Calculated properties

1. ZrAg2Au in I4/mmm, no. 139: EAM (force field) (remark: doubtful: it relaxed to a cell whose proportions differ from the given one's by over 8%; without LO-TO splitting) highest phonon wavenumber at q = 0 (without LO–TO splitting) 186 cm^-1
2. Sr4SeS2Te in Pmmm, no. 47: DFT (r2SCAN) lowest optical phonon frequency at Γ (imaginary shown as negative) 56.59 cm^-1
3. NbZn in P4/mmm, no. 123: LDA (VWN) mean density of states in a window of roughly ±0.2 eV centred on EF 0.491 states/eV per atom, ⟨vF⟩ 5.894 10⁵ m/s
4. PtNiGe2Si2 in R-3m, no. 166: SevenNet-0 (machine-learned potential) stiffness matrix element C44 18.76 GPa, Poisson's ratio (Hill) 0.437, polycrystalline longitudinal sound velocity 4.344 km s⁻¹, polycrystalline shear wave velocity 1.454 km s⁻¹, Debye temperature from elastic constants 196.0 K
5. Sn2Si2CGe3 in Amm2, at 6 GPa: DFT-PBEsol lowest optical phonon frequency at Γ (imaginary shown as negative) 24.91 cm^-1
6. Nb4Cr in I4/m, no. 87: PET-OMat-S (machine-learned potential) volume per atom 17.0 Å³/atom
7. CaCu3 in R-3m: GAM (remark: doubtful: it relaxed to a cell whose proportions differ from the given one's by over 8%) E_form 0.15 eV atom⁻¹
8. Mg7Sn in P-6m2, no. 187: DFT-PBEsol E_form -0.06 eV atom⁻¹
9. HfSnO4 in I41/a: vdW-DF-cx calculated bandgap energy 2.72 eV
10. IrPtCu2 in P4mm, no. 99: DFT (LDA) volume per atom 12.7 Å³/atom
11. V2MoAl in P42/mmc, no. 131: SCAN+rVV10 (remark: doubtful: it includes the strain energy of another functional's geometry) E_form -0.20 eV atom⁻¹
12. In3Al4P4As3 in R3m, no. 160: r2SCAN+SOC electron effective mass 0.36 m₀
13. NbOsP in F-43m: MACE-MPA-0 (machine-learned potential) E_form -0.20 eV atom⁻¹
14. InGa2Te2Se in Cm, no. 8, +1.5% (001) biaxial strain: HSE06+D3(BJ) calculated bandgap energy 1.54 eV
15. AgSn2 in C2/m, no. 12: DFT (LDA) calculated bandgap energy 0.00 eV
16. In5AsSb4 in R3m, no. 160: DFT (r2SCAN) E_form -0.26 eV atom⁻¹
17. NiPtGe in F-43m: DFT (r2SCAN) calculated bandgap energy 0.00 eV
18. ScYS3 in R3c, no. 161: DFT (r2SCAN) electron effective mass 1.14 m₀
19. RbBrF6 in R-3m, no. 166, fixed KBrF6 cell: hybrid DFT (HSE06) calculated bandgap energy 5.31 eV
20. CaGeO3 in R-3, no. 148: DFT-PBEsol lowest optical phonon frequency at Γ (imaginary shown as negative) 185.7 cm^-1, ε∞ (isotropic average) 3.856, polarization-averaged long-wavelength refractive index 1.964, refractive index difference ne − no -0.078
21. ecandrewsite (ZnTiO3), -1.2% (0001) biaxial strain: LDA+U calculated bandgap energy 3.27 eV; vs experiment: unstrained ZnTiO3 (R-3): band gap = 3.06 eV
22. TaMoSiC3 in P3m1: PBEsol+DMFT maximum dynamically screened moment of a d shell in the paramagnetic state 0.285 μ_B, maximum equal-time d-shell moment 1.767 μ_B, quasiparticle mass enhancement 1/Z 1.161
23. CuCdVO4 in Cmcm, no. 63: DFT-PBEsol (remark: doubtful: two programs disagree under PBEsol) static εr 14.9
24. SiGe in R-3m, no. 166, +1.5% (0001) biaxial strain: DFT-PBEsol calculated smallest valence-to-conduction band gap at the same k-point 0.215 eV
25. TaMo3 in Immm, no. 71, applied [010]–[001] shear of +4.5%: DFT (r2SCAN) lowest optical phonon frequency at Γ (imaginary shown as negative) 163.7 cm^-1
26. CdZnHg2STe3 in Amm2, no. 38, -0.8% (001) biaxial strain: PET-OMat-S (machine-learned potential) lowest optical phonon frequency at Γ (imaginary shown as negative) 18.46 cm^-1
27. RbIr2As2 in I4/mmm, no. 139: optB88-vdW+SOC mean density of states in a window of roughly ±0.4 eV centred on EF 0.323 states/eV per atom
28. Ga2Al5As5Bi2 in R3m, no. 160: PET-OMat-S (machine-learned potential) (remark: without LO-TO splitting) highest phonon wavenumber at q = 0 (without LO–TO splitting) 359 cm^-1
29. Hf3TeSe5 in P31m: r2SCAN+D3(BJ) hole effective mass (harmonic mean over directions) 0.262 m₀
30. Ba2NF in R-3m, no. 166, at 8 gigapascals: DFT-PBEsol (remark: without LO-TO splitting) highest phonon wavenumber at q = 0 (without LO–TO splitting) 424 cm^-1
31. Sc4TiVPt6 in C2/m: DFT-PBEsol polycrystalline longitudinal sound velocity 4.207 km s⁻¹, polycrystalline shear wave velocity 1.827 km s⁻¹, Debye temperature from elastic constants 241.6 K
32. rutile-type ZrO2 in P42/mnm, +1% biaxial strain in the (001) plane: DFT-PBEsol lowest optical phonon frequency at Γ (imaginary shown as negative) 121.4 cm^-1, average lattice thermal conductivity at room temperature 16.00 W/(m K), lattice contribution to the thermal conductivity normal to the c axis at room temperature 13.72 W/(m K), c-axis lattice thermal conductivity at room temperature 20.57 W/(m K), average lattice thermal conductivity of the isotopically pure crystal at room temperature 16.22 W/(m K); vs experiment: unstrained ZrO2 (fluorite, Fm-3m): thermal conductivity = 2.1 W/(m K); unstrained ZrO2 (phase not stated): thermal conductivity = 2.1 W/(m K) (ceramic, 298 K), thermal conductivity = 2 W/(m K) (ceramic, stabilised)